DFT results

HfMo$_{11}$Ge$_4$ [C2], intermediate pair by PET-OMAD-S (machine-learned potential) -> E$_{int}$ of the pair (< 0 for attraction) 0.081 eV